Calculations on InZrSeS [R3m, No. 160] with r2SCAN yield a ρ × λ (worst axis) of 73.3 ×10⁻¹⁶ Ω m².
With r²SCAN+rVV10, we obtain for CsCdCmSe3 [Cmcm, No. 63] a heat of formation of -1.55 eV atom⁻¹.
Calculations on ZnGa2Te3S [P1] with r²SCAN+rVV10 yield an effective electron mass at 8° to the [10−1] direction of 0.17 m_0, an electron effective mass at 21° from the normal to the ac plane of 0.20 m_0 and an effective electron mass at 25° to the [1−11] direction of 0.43 m_0.
With r2SCAN, we obtain for SrYAgF6 [P-31c, No. 163] a rigidity modulus of 14.2 GPa, an E-modulus of 39.2 GPa, a ν of 0.38, a mass density of 4.17 g/cm3, a modulus of hydrostatic compression of 48.8 GPa and a universal anisotropy index (5G_V/G_R + K_V/K_R − 6) of 2.4.
With r²SCAN+rVV10, we obtain for K2BiNpS4 [P2/m, No. 10] a largest sphere-integrated spin magnetic moment of 3.67 Bohr magnetons.
Calculations on V3Ru4Cu [R-3m, No. 166] with r2SCAN yield a bulk elastic modulus of 266 GPa.
With r2SCAN, we obtain for MgGa2GeN4 [I-42m, No. 121] an electric field gradient V_zz at Mg of 1.01 ×10²¹ V/m², an asymmetry parameter η of the Mg EFG tensor of 0.00, a Mg NQCC (absolute value) of 4.86 MHz, a highest ν_NQR(Mg) of 1.46 MHz, an electric field gradient V_zz at Ga of 1.27 ×10²¹ V/m² and an asymmetry parameter η of the Ga EFG tensor of 0.00.
Calculations on FeNi2Rh3 [Cmmm] with r2SCAN yield a net spin moment of 1.26 μB/atom.
Calculations on Na3NpO4 [Fmmm, No. 69] with r2SCAN yield a net spin moment of 0.00 μB/atom.
Calculations on BaMgSbF [P4/nmm] with HSE06 yield a calculated smallest direct band-gap energy E_g,dir of 1.75 eV, a calculated band-gap energy (incl. SOC) of 1.53 eV and a calculated direct band gap with SOC of 1.53 eV.
Calculations on ZrCuGa [P63/mmc, No. 194] with r2SCAN yield an average QTAIM atomic volume of Zr of 14.9 Å3, an average QTAIM atomic volume of Cu of 16.2 Å3 and an average QTAIM atomic volume of Ga of 18.3 Å3.
Calculations on ordered Hg0.5Cd0.5S [I-42d, No. 122] with r²SCAN+rVV10 yield an energy offset between the first and second valence bands of 0.00 eV.
With r²SCAN+rVV10, we obtain for K2Se2S [Cmc21, No. 36] a hole mass along the a-axis of 1.5 m_0, a hole effective mass along [001] of 2.3 m_0 and a m_h* along b of 29 m_0.
With r2SCAN, we obtain for K2S2O7 (potassium disulfate) [C2/c, No. 15] a stiffness coefficient c11 of 51.5 GPa, a stiffness coefficient c12 of 15.3 GPa, a stiffness coefficient c13 of 13.0 GPa, a stiffness coefficient c22 of 55.6 GPa, a stiffness coefficient c23 of 16.0 GPa and a stiffness coefficient c33 of 57.5 GPa.
Calculations on ScMn2Pd9 [P4/mmm, No. 123] with r2SCAN (remark: metallic, and in good metals electrons carry most of the heat) yield a B/G of 2.75, a v_l of 4.84 km s⁻¹, a shear sound velocity of 2.40 km s⁻¹, an average elastic wave velocity v_m of 2.69 km s⁻¹, a T_D of 324 K and a lower limit of lattice thermal conductivity of 0.88 W m⁻¹ K⁻¹.
Calculations on Ba2Mn2O5 [Pbam, No. 55] with r²SCAN+U yield a mean Bader charge on barium atoms of 1.54 e, a mean Bader charge on manganese atoms of 1.72 e and a mean Bader charge on oxygen atoms of -1.31 e.